Calculated properties

TaWS4 (space group P1) | PBE+D3(BJ) | D(E) averaged from about 0.4 eV below to about 0.4 eV above E_F 0.398 states/eV per atom
trigonal titania (TiO2) (space group P3_121), P_{O}, 1 in 18 | DFT (LDA) | cell spin magnetic moment 1 Bohr magnetons | maximum local spin moment 0.717 Bohr magnetons
Ti2SiGe (space group P-6m2), (010) surface, 7.0 Å film | DFT-r2SCAN | WF 3.42 eV
orthorhombic Ti3NbSi4 (space group Pmmm), under -1.2% of biaxial strain in the (001) plane (on the ordered crystal's own axes) | DFT-PBE | D(E) averaged from about 0.4 eV below to about 0.4 eV above E_F 0.583 states/eV per atom